First-principles data

1. H-covered InP(110) at a coverage of 12.2 H atoms/nm², starting from the clean surface, 1.47 nm² supercell: r2SCAN+rVV10 (remark: a rebuilt layer, which a real surface needn't reach) mean net Bader charge before modification, lifted surface In atoms bonded to 2 added H atoms 0.87 e, mean q_Bader(In) after modification, lifted surface In bonded to 2 added H atoms 1.05 e, mean interatomic distance r(In–P) in the unmodified structure for back bonds that remain intact when surface In binds 2 added H and is lifted 2.509 Å, average length of the remaining back bonds to P on the modified surface, for lifted surface In binding 2 added H 2.638 Å
2. a rearranged form of bare C54-TiSi2(001), after adsorbing 0.6 Cl per nm², 1.57 nm² cell: r2SCAN+rVV10 (remark: a rebuilt layer, which a real surface needn't reach) ⟨q_Bader⟩ before modification, surface Ti sites taking up 1 added Cl 1.18 e, ⟨q_Bader⟩ after modification, surface Ti coordinated by 1 added Cl 1.26 e, mean bond distance ⟨r⟩ before surface treatment for the surviving backbonds to Si and Ti of a surface Ti atom to which the treatment attaches 1 Cl 2.643 Å, average intact back-bond distance to Si and Ti on the modified surface, for surface Ti coordinated by 1 added Cl 2.685 Å
3. restructured fluorinated (-111)-oriented monoclinic ZrO2 surface with F, after exchanging 4.5 × 10¹⁴ O atoms/cm² for 2 F apiece, 1.33 nm² supercell: r2SCAN+rVV10 (remark: a rebuilt layer, which a real surface needn't reach) mean net Bader charge before modification, lifted surface Zr atoms bonded to 2 added F atoms 2.78 e, mean q_Bader(Zr) after modification, lifted surface Zr bonded to 2 added F atoms 2.86 e, mean length of the intact back bonds to F before the modification (lifted surface Zr bonded to 2 F of the added atoms) 2.151 Å, mean length of the intact back bonds to F after the modification (lifted surface Zr bonded to 2 F of the added atoms) 2.169 Å
4. F adsorbed on clean Si(100)-p(2×2) with tilted dimers, 10.2 atoms/nm², 1.18 nm² supercell: r2SCAN+rVV10 (remark: a rebuilt layer, which a real surface needn't reach) ⟨q_Bader⟩ before modification, surface Si sites taking up 1 added F -0.01 e, ⟨q_Bader⟩ after modification, surface Si coordinated by 1 added F 0.96 e, avg. Si-Si back bond length, surface before modification, intact bonds, surface Si with 1 added F 2.352 Å, mean d(Si–Si) of intact back bonds, post-modification, surface Si with 1 added F 2.367 Å
5. β-Si3N4(0001) with 6.0 NH2 and 6.0 NH per nm², after replacing 4.0 NH2 per nm² by F, 1.50 nm² cell: r2SCAN+rVV10 ⟨q_Bader⟩ before modification, surface Si sites taking up 1 added F 3.22 e, ⟨q_Bader⟩ after modification, surface Si coordinated by 1 added F 3.27 e, pre-modification average Si–N back-bond distance (bonds that remain unbroken) at surface Si sites that bind 1 added F 1.723 Å, mean Si–N back-bond length after modification, intact back bonds of surface Si bonded to 1 added F 1.709 Å
6. AlN(10-10), with one F on each top Al and one H on each top N, after replacing 3.2 N per nm² by 3 F each, 0.93 nm² supercell: r2SCAN+rVV10 (remark: a rebuilt layer, which a real surface needn't reach) ⟨q_Bader⟩ before modification, surface Al sites taking up 1 added F 2.51 e, ⟨q_Bader⟩ after modification, surface Al coordinated by 1 added F 2.53 e, pre-modification average Al–N back-bond distance (bonds that remain unbroken) at surface Al sites that bind 1 added F 1.882 Å, mean Al–N back-bond length after modification, intact back bonds of surface Al bonded to 1 added F 1.856 Å
7. initially bare rutile TiO2(110), after adsorbing 1.7 HF per nm², 1.15 nm² cell: r2SCAN+rVV10 (remark: a rebuilt layer, which a real surface needn't reach; sensitive to the slab's thickness) ⟨q_Bader⟩ before modification, surface O sites taking up 2 added H -1.04 e, ⟨q_Bader⟩ after modification, surface O coordinated by 2 added H -1.21 e
8. N-covered NiAl(110) at a coverage of 13.0 N atoms/nm², starting from the clean surface, 0.92 nm² supercell: r2SCAN+rVV10 (remark: a rebuilt layer, which a real surface needn't reach) ⟨q_Bader⟩ before modification, surface Ni sites taking up 1 added N -1.79 e, ⟨q_Bader⟩ after modification, surface Ni coordinated by 1 added N -0.65 e, pre-modification average Ni–Al back-bond distance (bonds that remain unbroken) at surface Ni sites that bind 1 added N 2.466 Å, mean Ni–Al back-bond length after modification, intact back bonds of surface Ni bonded to 1 added N 2.571 Å
9. clean Al(111) surface after uptake of 4.8 F atoms/nm², 0.83 nm² supercell: r2SCAN+rVV10 (remark: a rebuilt layer, which a real surface needn't reach) mean net Bader charge before modification, lifted surface Al atoms bonded to 4 added F atoms 0.01 e, mean q_Bader(Al) after modification, lifted surface Al bonded to 4 added F atoms 2.62 e
10. initially bare amorphous HfO2 slab with 0.8 O/nm² removed and 2 F added in place of each, 1.20 nm² supercell: r2SCAN+rVV10 (remark: one patch of a glass that a learned potential made) ⟨q_Bader⟩ before modification, surface Hf sites taking up 1 added F 2.68 e, ⟨q_Bader⟩ after modification, surface Hf coordinated by 1 added F 2.74 e, pre-modification average Hf–O back-bond distance (bonds that remain unbroken) at surface Hf sites that bind 1 added F 2.149 Å, mean Hf–O back-bond length after modification, intact back bonds of surface Hf bonded to 1 added F 2.125 Å
11. (10-10)-oriented wurtzite ZnO with 1.5 HF/nm² adsorbed on a previously adsorbate-free surface, 1.34 nm² supercell: r2SCAN+rVV10 ⟨q_Bader⟩ before modification, surface O sites taking up 1 added H -1.24 e, ⟨q_Bader⟩ after modification, surface O coordinated by 1 added H -1.29 e, pre-modification average O–Zn back-bond distance (bonds that remain unbroken) at surface O sites that bind 1 added H 1.885 Å, mean O–Zn back-bond length after modification, intact back bonds of surface O bonded to 1 added H 1.999 Å
12. α-quartz SiO2(0001) with 9.7 geminal silanols per nm², after replacing 3.5 OH per nm² by Cl, 1.44 nm² cell: r2SCAN+rVV10 ⟨q_Bader⟩ before modification, surface Si sites taking up 1 added Cl 3.35 e, ⟨q_Bader⟩ after modification, surface Si coordinated by 1 added Cl 3.29 e, pre-modification average Si–O back-bond distance (bonds that remain unbroken) at surface Si sites that bind 1 added Cl 1.620 Å, mean Si–O back-bond length after modification, intact back bonds of surface Si bonded to 1 added Cl 1.613 Å
13. initially bare Ru(0001), after adsorbing 15.9 F per nm², 0.76 nm² cell: r2SCAN+rVV10 ⟨q_Bader⟩ before modification, surface Ru sites taking up 3 added F -0.06 e, ⟨q_Bader⟩ after modification, surface Ru coordinated by 3 added F 0.57 e, avg. Ru-Ru back bond length, surface before modification, intact bonds, surface Ru with 3 added F 2.656 Å, mean d(Ru–Ru) of intact back bonds, post-modification, surface Ru with 3 added F 2.654 Å
14. fluorinated α-Al2O3(0001) with 15.3 μ-F per nm², after adsorbing 4.4 HF/nm², 1.37 nm² supercell: r2SCAN+rVV10 (remark: a rebuilt layer, which a real surface needn't reach) ⟨q_Bader⟩ before modification, surface Al sites taking up 1 added F 2.60 e, ⟨q_Bader⟩ after modification, surface Al coordinated by 1 added F 2.61 e, average length of intact back bonds to F and O before modification, for surface Al that bonds to 1 added F 1.900 Å, ⟨d⟩ after modification (intact back bonds to F and O, surface Al with 1 added F) 1.874 Å
15. a rearranged form of amorphous InGaZnO4 with OH, after replacing 3.4 OH per nm² by Br, 1.16 nm² cell: r2SCAN+rVV10 (remark: a rebuilt layer, which a real surface needn't reach; one patch of a glass that a learned potential made) ⟨q_Bader⟩ before modification, surface Ga sites taking up 1 added Br 1.92 e, ⟨q_Bader⟩ after modification, surface Ga coordinated by 1 added Br 1.80 e, pre-modification average Ga–O back-bond distance (bonds that remain unbroken) at surface Ga sites that bind 1 added Br 1.877 Å, mean Ga–O back-bond length after modification, intact back bonds of surface Ga bonded to 1 added Br 1.852 Å
16. initially bare Ir(111), after adsorbing 15.7 S per nm², 0.76 nm² cell: r2SCAN+rVV10 (remark: a rebuilt layer, which a real surface needn't reach) ⟨q_Bader⟩ before modification, surface Ir sites taking up 1 added S 0.02 e, ⟨q_Bader⟩ after modification, surface Ir coordinated by 1 added S 0.05 e, avg. Ir-Ir back bond length, surface before modification, intact bonds, surface Ir with 1 added S 2.706 Å, mean d(Ir–Ir) of intact back bonds, post-modification, surface Ir with 1 added S 2.722 Å
17. clean Cu(111) surface after uptake of 9.1 N atoms/nm², 0.66 nm² supercell: r2SCAN+rVV10 (remark: a rebuilt layer, which a real surface needn't reach) mean net Bader charge before modification, lifted surface Cu atoms bonded to 2 added N atoms -0.03 e, mean q_Bader(Cu) after modification, lifted surface Cu bonded to 2 added N atoms 0.58 e, avg. d(Cu–Cu) of intact backbonds before modification (lifted surface Cu bound to 2 added N) 2.517 Å, ⟨d_Cu–Cu⟩ of intact back bonds on the modified surface (lifted surface Cu bearing 2 added N) 2.475 Å
18. initially bare MgO(100), after adsorbing 11.4 HCl per nm², 1.41 nm² cell: r2SCAN+rVV10 (remark: a rebuilt layer, which a real surface needn't reach) ⟨q_Bader⟩ before modification, surface O sites taking up 1 added H -1.74 e, ⟨q_Bader⟩ after modification, surface O coordinated by 1 added H -1.50 e, pre-modification average O–Mg back-bond distance (bonds that remain unbroken) at surface O sites that bind 1 added H 2.104 Å, mean O–Mg back-bond length after modification, intact back bonds of surface O bonded to 1 added H 2.097 Å
19. initially bare Mo(100), after adsorbing 1.3 Cl per nm², 0.79 nm² cell: r2SCAN+rVV10 (remark: a rebuilt layer, which a real surface needn't reach; r2SCAN+rVV10's magnetism here may be an artefact) ⟨q_Bader⟩ before modification, surface Mo sites taking up 1 added Cl -0.10 e, ⟨q_Bader⟩ after modification, surface Mo coordinated by 1 added Cl 0.20 e, avg. Mo-Mo back bond length, surface before modification, intact bonds, surface Mo with 1 added Cl 2.692 Å, mean d(Mo–Mo) of intact back bonds, post-modification, surface Mo with 1 added Cl 2.729 Å
20. initially bare GaN(10-10), after adsorbing 2.0 HF per nm², 0.99 nm² cell: r2SCAN+rVV10 ⟨q_Bader⟩ before modification, surface N sites taking up 1 added H -1.59 e, ⟨q_Bader⟩ after modification, surface N coordinated by 1 added H -1.50 e, pre-modification average N–Ga back-bond distance (bonds that remain unbroken) at surface N sites that bind 1 added H 1.858 Å, mean N–Ga back-bond length after modification, intact back bonds of surface N bonded to 1 added H 1.938 Å
21. initially bare Si0.5Ge0.5(100), with buckled dimers (p(2×2)), after adsorbing 9.8 Br per nm², 1.23 nm² supercell: r2SCAN+rVV10 (remark: a rebuilt layer, which a real surface needn't reach; one random arrangement of the alloy) ⟨q_Bader⟩ before modification, surface Si sites taking up 1 added Br 0.15 e, ⟨q_Bader⟩ after modification, surface Si coordinated by 1 added Br 0.73 e, mean bond distance ⟨r⟩ before surface treatment for the surviving backbonds to Ge and Si of a surface Si atom to which the treatment attaches 1 Br 2.405 Å, average intact back-bond distance to Ge and Si on the modified surface, for surface Si coordinated by 1 added Br 2.383 Å
22. initially clean bixbyite In2O3(111) after adsorption of 3.4 HCl/nm², 1.78 nm² supercell: r2SCAN+rVV10 ⟨q_Bader⟩ before modification, surface In sites taking up 1 added Cl 1.90 e, ⟨q_Bader⟩ after modification, surface In coordinated by 1 added Cl 1.93 e, pre-modification average In–O back-bond distance (bonds that remain unbroken) at surface In sites that bind 1 added Cl 2.152 Å, mean In–O back-bond length after modification, intact back bonds of surface In bonded to 1 added Cl 2.188 Å
23. rearranged OH-terminated amorphous Ta2O5 after adsorption of 0.8 HF/nm², 1.27 nm² supercell: r2SCAN+rVV10 (remark: one patch of a glass that a learned potential made) ⟨q_Bader⟩ before modification, surface Ta sites taking up 1 added F 2.96 e, ⟨q_Bader⟩ after modification, surface Ta coordinated by 1 added F 3.09 e, pre-modification average Ta–O back-bond distance (bonds that remain unbroken) at surface Ta sites that bind 1 added F 1.958 Å, mean Ta–O back-bond length after modification, intact back bonds of surface Ta bonded to 1 added F 2.021 Å
24. HBr-adsorbed β-Ga2O3(010) (rearranged, initially clean, 2.9 molecules/nm²), 1.37 nm² supercell: r2SCAN+rVV10 ⟨q_Bader⟩ before modification, surface O sites taking up 1 added H -1.21 e, ⟨q_Bader⟩ after modification, surface O coordinated by 1 added H -1.27 e, pre-modification average O–Ga back-bond distance (bonds that remain unbroken) at surface O sites that bind 1 added H 1.825 Å, mean O–Ga back-bond length after modification, intact back bonds of surface O bonded to 1 added H 1.950 Å